DD-r2SCANH gives Mg2V2O7 (P-1) (-1% biaxial strain in the (010) plane) a theoretical energy gap of 5.46 eV.

WC predicts that InGaSb (P6_3/mmc) has a theoretical energy gap of 0.00 eV.

DFT (PBEsol) gives Cs2NbF4 (I4/mmm) a DOS near EF (about ±0.2 eV) of 0.773 states/eV per atom.

RPA@r2SCAN predicts that IrRh2Si2 (C2/m) has a mixing energy relative to Ir3Si2 and Rh3Si2 in the P-3m1 structure of 8.664 meV/atom.

DFT (r2SCAN) predicts that ordered Ba0.5Sr0.5ZnGe (P-3m1) has a formation enthalpy of -0.61 eV per atom.

DFT (r2SCAN) predicts that K2CaH3F (Immm) (biaxial ε∥ = -1%, (001) plane) has a lowest zone-center optical phonon frequency (negative if imaginary) of 72.28 1/cm.

GFN1-xTB (tight binding) predicts that Zr3S2Se4 (R3) (pressure: 1 GPa) (remark: doubtful: it relaxed to a cell whose proportions differ from the given one's by over 8%; without LO-TO splitting) has an ω_max(Γ) of 265 1/cm.

DFT (PBEsol) gives TaZnGaMg (I-4m2) (keeping the TaZnGaAl lattice) a lowest zone-center optical phonon frequency (negative if imaginary) of 99.99 1/cm.